Calculated properties

Formula & Symmetry & System & Functional & Result & observed \\
\hline
Sc2MgGa & Fm-3m & - & DFT (r2SCAN) & unit cell dimension a 6.864 Å; D$_{calc}$ 3.777 g/cc; average nearest-neighbor distance 2.972 Å; average bond length from Mg to its 8 closest atoms 2.972 Å & - \\
monoclinic ordered In$_{0.5}$Al$_{0.5}$N & Cm, no. 8 & $\mathrm{Si_{N}}$ (site 2 of 6), 1 out of 16 & DFT (r2SCAN) & unit cell dimension a 10.90 Å; lattice constant b 6.652 Å; c-axis length 7.980 Å; mean distance between the dopant and its 4 nearest neighbours 2.334 Å; ΔV/V (per-atom volumes) 4.490 % & - \\
W & Pm-3n & Hf substituting for W (12-fold site), 1 in 32 & DFT (r2SCAN) & unit cell dimension a 5.067 Å; mean distance between the dopant and its 12 nearest neighbours 2.871 Å; ΔV/V (per-atom volumes) 0.779 % & - \\
triclinic AlAs$_{2}$Ga$_{3}$Sb$_{2}$ & P1, no. 1 & - & DFT (r2SCAN) & unit cell dimension a 4.193 Å; lattice constant b 7.241 Å; c-axis length 7.258 Å & - \\
rhombohedral cobalt gallium germanide (Co$_{4}$GaGe$_{3}$) & R3, no. 146 & $\mathrm{Ni_{Co}}$ (next to 6 Co, 1 Ga and 6 Ge), 1 out of 16 & DFT (PBEsol) & unit cell dimension a 6.434 Å; c-axis length 7.996 Å; mean distance between the dopant and its 13 nearest neighbours 2.618 Å; ΔV/V (per-atom volumes) 0.148 % & - \\
tetragonal strontium platinum nickel antimonide (Sr$_{2}$PtNi$_{3}$Sb$_{4}$) & P-4m2, no. 115 & - & DFT (r2SCAN) & unit cell dimension a 4.549 Å; c-axis length 10.28 Å & - \\
Zr5AlSb3 & P63/mcm & Sn substituting for Al, 1 in 4 & DFT (r2SCAN) & unit cell dimension a 8.722 Å; c-axis length 5.860 Å; mean distance between the dopant and its 8 nearest neighbours 2.873 Å; ΔV/V (per-atom volumes) 1.050 % & - \\
PtIn2 & Fm-3m & V substituting for Pt, 1 in 8 & DFT (r2SCAN) & unit cell dimension a 6.432 Å; mean distance between the dopant and its 8 nearest neighbours 2.821 Å; ΔV/V (per-atom volumes) 1.300 % & - \\
SrCO3 & Ama2 & - & DFT (r2SCAN) & unit cell dimension a 8.934 Å; lattice constant b 6.678 Å; c-axis length 4.702 Å; D$_{calc}$ 3.496 g/cc; average nearest-neighbor distance 1.529 Å; minimum distance between any two atoms 1.284 Å & SrCO3 (strontianite, Pnma): density 3.76 g/cm³ (specific gravity, pure) \\
A15 Mo$_{3}$Si & - & $\mathrm{In_{Si}}$, 25% In doping & DFT (r2SCAN) & unit cell dimension a 4.938 Å; mean distance between the dopant and its 12 nearest neighbours 2.822 Å; ΔV/V (per-atom volumes) 3.308 % & - \\
monoclinic indium niobium oxide (InNbO$_{4}$) & P2/c, no. 13 & $\mathrm{Ge_{In}}$, 1 out of 4 & DFT (r2SCAN) & unit cell dimension a 4.792 Å; lattice constant b 5.753 Å; c-axis length 5.121 Å; mean distance between the dopant and its 6 nearest neighbours 2.025 Å; ΔV/V (per-atom volumes) -2.745 % & - \\
P & - & Te substituting for P in a sheet, 1 in 48 & DFT (r2SCAN) & unit cell dimension a 3.297 Å; lattice constant b 4.623 Å; distance between the outermost atomic planes 2.887 Å; mean distance between the dopant and its 3 nearest neighbours 2.674 Å; change in the in-plane area per atom -0.034 % & - \\
tetragonal magnesium cadmium mercury telluride (MgCdHgTe$_{3}$) & P-4m2, no. 115 & $\mathrm{Mn_{Cd}}$, 1 out of 4 & DFT (r2SCAN) & unit cell dimension a 4.619 Å; c-axis length 19.41 Å; mean distance between the dopant and its 4 nearest neighbours 2.745 Å; ΔV/V (per-atom volumes) -0.929 % & - \\
triclinic ordered WSe$_{1.5}$Te$_{0.5}$ & P1, no. 1 & $\mathrm{As_{Se}}$ (site 6 of 6), 1 out of 12 & r2SCAN+D3(BJ) & unit cell dimension a 3.362 Å; lattice constant b 5.811 Å; c-axis length 13.74 Å; mean distance between the dopant and its 3 nearest neighbours 2.540 Å; ΔV/V (per-atom volumes) -0.413 % & - \\
double perovskite Sr2AlTaO6 & Fm-3m & Sn substituting for Ta, 1 in 4 & DFT (PBEsol) & unit cell dimension a 7.789 Å; mean distance between the dopant and its 6 nearest neighbours 2.032 Å; ΔV/V (per-atom volumes) 0.753 % & - \\
monoclinic palladium tantalum fluoride (PdTaF$_{6}$) & C2/m, no. 12 & - & r2SCAN+D3(BJ) & unit cell dimension a 7.913 Å; lattice constant b 5.942 Å; c-axis length 5.362 Å; D$_{calc}$ 5.630 g/cc; average nearest-neighbor distance 1.946 Å; conventional unit cell angle β 110.1 degrees & - \\